Calculated properties

| formula | space group | theory | remark | result |
|---|---|---|---|---|
| hexagonal AgCs₃O | #194 | r²SCAN | doubtful: two programs disagree under PBEsol | orientationally averaged effective hole mass (harmonic average) 2.682 mₑ |
| monoclinic ordered Sn₀.₅SiGe₁.₅N₄ | #6 | HSEsol+SOC | - | orientationally averaged effective hole mass (harmonic average) 1.365 mₑ; enthalpy of mixing ΔH_mix from the Pm end members SnSi₅N₈ and SnGe₅N₈ -3.399 meV per atom |